Simulation summary

We ran LC-ωPBE-D3(BJ)/SMD//B3LYP-D4 on H3PO4-induced splitting of MoO2(OH)-OMoO2OH (MoO3 model cluster) at its Mo–O bond under aqueous conditions (pathway with the entering group first bound to the metal, at 1 M etchant with 4 more explicit waters) (remark: this method missed its lab check; includes the metal's uptake of water; the metal may hold too few waters; forms with a further bridge, which can be much lower, were left out) and found that its G(product complex) − G(separated reactants) at 25 °C is -6.1 kJ mol⁻¹.

When the reaction in which H2O2 in water oxidizes the germanium–silicon bond of the SiGe model cluster GeH2(SiH3)-SiH3 (stepwise oxidation mechanism, 6 additional explicit waters, etchant concentration 1 mol/L) is calculated with ωB97M-V/SMD//B3LYP-D4 (remark: this method missed its lab check), the G(product complex) − G(separated reactants) at 25 °C is -392.9 kJ mol⁻¹.

When the aqueous oxidation of the Si-P bond of SiH2(OH)-PH2 (a cluster model of phosphorus-doped silicon) by H2SO5 (3 further explicit waters, etchant at 1 mol/L, its parts already together, multistep oxidation) is calculated with ωB97M-V/C-PCM//B3LYP-D4 (remark: this method missed its lab check), the G(product complex) − G(separated reactants) at 25 °C is -420.5 kJ mol⁻¹.

When Si–N bond cleavage in water of the SiON model cluster Si(OSiH3)(NH2)2–NHSiH3 by OH⁻ accompanied by N(CH3)4⁺ (associative mechanism, 3 additional explicit waters, preformed etchant complex at 1 mol/L) is calculated with PBE0-D3(BJ)/SMD//B3LYP-D4 (remark: this method missed its lab check), the G(product complex) − G(separated reactants) at 25 °C is -23.4 kJ mol⁻¹.

We ran r2SCAN-D4/SMD//B3LYP-D4 on the aqueous cleavage of the Ge-Si bond of Ge(SiH3)(OH)2-SiH3 (a cluster model of SiGe) by OH⁻ (4 further explicit waters, etchant at 1 mol/L, associative path) (remark: this method missed its lab check) and found that its G(product complex) − G(separated reactants) at 25 °C is -21.3 kJ mol⁻¹.

When the silicon nitride wet-etch step in which H2O cleaves the Si-N bond of the model cluster Si(OH)3-NHSi(NH2)3 in aqueous solution (neat H₂O, associative path, 3 added explicit H₂O) is calculated with ωB97M-V/C-PCM//B3LYP-D4 (remark: this method missed its lab check), the G(product complex) − G(separated reactants) at 25 °C is -18.5 kJ mol⁻¹.

When the rupture of the Si–N linkage of SiF3–NHSiF3 (a molecular model of silicon nitride) by HF and H3O⁺ acting together in water (associative mechanism, 3 additional explicit waters, preformed etchant complex at 1 mol/L) is calculated with LC-ωPBE-D3(BJ)/SMD//B3LYP-D4 (remark: this method missed its lab check; a structure keeps a stray imaginary mode), the G(product complex) − G(separated reactants) at 25 °C is -29.2 kJ mol⁻¹.

When Hf–O bond cleavage of the Hf(OH)3–OTi(OH)3 cluster (a doped/mixed HfO2 model) by HF plus H3O⁺ in water (extra explicit H2O: 3, etchant: 1 mol/L, preassociated, pathway: metal binds incoming ligand first) is calculated with ωB97M-V/C-PCM//B3LYP-D4 (remark: this method missed its lab check; includes the metal's uptake of water; the metal may hold too few waters; forms with a further bridge, which can be much lower, were left out), the G(product complex) − G(separated reactants) at 25 °C is -147.4 kJ mol⁻¹.

We ran LC-ωPBE-D3(BJ)/SMD//B3LYP-D4 on the Ti-N bond-breaking reaction in wet etching of an oxidized titanium nitride surface (modeled as the cluster Ti(OH)3-NHTi(OH)3) by aqueous H2SO4 (extra explicit H2O: 3, etchant: 1 mol/L, preassociated, pathway: metal binds incoming ligand first) (remark: this method missed its lab check; includes the metal's uptake of water; the metal may hold too few waters; forms with a further bridge, which can be much lower, were left out) and found that its G(product complex) − G(separated reactants) at 25 °C is -151.7 kJ mol⁻¹.

When the breaking by F⁻ in the presence of NH4⁺, in water, of the Si-Si bond of an edge Si(OH)2-Si on a ten-atom silicon cage capped with H (a (100)-face cluster model of silicon) (associative mechanism, 3 additional explicit waters, preformed etchant complex at 1 mol/L) is calculated with r2SCAN-D4/SMD//B3LYP-D4 (remark: this method missed its lab check), the G(product complex) − G(separated reactants) at 25 °C is -65.0 kJ mol⁻¹.

We ran LC-ωPBE-D3(BJ)/SMD//B3LYP-D4 on Hf–O bond cleavage by H3PO4 in the hafnium silicate cluster model Hf(OSiH3)2(OH)-OSiH3 in aqueous solution (pathway with the entering group first bound to the metal, at 1 M etchant with 3 more explicit waters) (remark: this method missed its lab check; includes the metal's uptake of water; the metal may hold too few waters; forms with a further bridge, which can be much lower, were left out) and found that its G(product complex) − G(separated reactants) at 25 °C is -61.5 kJ mol⁻¹.

When the reaction in which H2O2 in water oxidizes the indium–arsenic bond of the InAs model cluster In(OH)2(H2O)-AsH2 (with 1 more explicit water and 1 M etchant, oxidation over multiple steps) is calculated with PBE0-D3(BJ)/SMD//B3LYP-D4 (remark: this method missed its lab check; includes the metal's uptake of water; the metal may hold too few waters), the G(product complex) − G(separated reactants) at 25 °C is -249.6 kJ mol⁻¹.